Within r²SCAN, C at a vacancy trap site in zirconium (Zr) (space group No. 194) (exposed to CH4 and H2 at 1 bar each, equilibrium vacancy population, compound formation suppressed) (remark: not checked against measurements; a site further from the vacancy may bind it more; beyond the dilute limit, so only a formal value) is found to have a log10 of the equilibrium concentration of dissolved C in atoms per host atom at 800 °C of 0.2. Within RPBE on rescaled r2SCAN geometries, interstitial carbon in Ta4N5 (space group No. 87) (in 1 bar CH4 + 1 bar H2, provided no compound precipitates) (remark: not checked against measurements) is found to have a log10 of the equilibrium concentration of dissolved C in atoms per host atom at 100 °C of -53.3, a log10 of the equilibrium concentration of dissolved C in atoms per host atom at 400 °C of -27.6 and a log10 of the equilibrium concentration of dissolved C in atoms per host atom at 800 °C of -15.5.